- adsorbate-free Si(100) with buckled Si-Si dimers in a p(2×2) arrangement, surface Si atom (bonded to 3 Si, and to Cl of the adsorbate; 0.3 Å below the adsorbate-free surface's top heavy atom; one of 2 alike) beside reacted WOCl4 (split into Cl2OW (on Si) and 2 × Cl (on Si)), coverage 0.85 per nm²: r2SCAN ΔSCF on r2SCAN+rVV10 geometries (remark: its lab check passed, but had no case like this; other products may be lower) Si 2p3/2 binding energy (referenced to the vacuum level of the adsorbate-free surface, calibrated to one measured line) 105.13 eV, silicon 2p3/2 core-electron binding energy shift (ΔCEBE) from the same level in the substrate 0.89 eV, Si 2p3/2 CLS in the initial-state approximation, relative to the substrate peak 0.66 eV, ΔBE_final(Si 2p3/2) vs. substrate peak 0.23 eV
- α-cristobalite SiO2(101) with 4.9 single silanols per nm², surface Si atom (bonded to 4 O, and to C of the adsorbate; 1.6 Å below the adsorbate-free surface's top heavy atom) beside intact adsorbed CH2, coverage 0.61 per nm²: r2SCAN ΔSCF on r2SCAN+rVV10 geometries (remark: its lab check passed, but had no case like this; at best metastable, as a reacted form is lower) Si 2p3/2 binding energy (referenced to the vacuum level of the adsorbate-free surface, calibrated to one measured line) 107.63 eV, silicon 2p3/2 core-electron binding energy shift (ΔCEBE) from the same level in the substrate -1.02 eV, Si 2p3/2 CLS in the initial-state approximation, relative to the substrate peak -0.76 eV, ΔBE_final(Si 2p3/2) vs. substrate peak -0.26 eV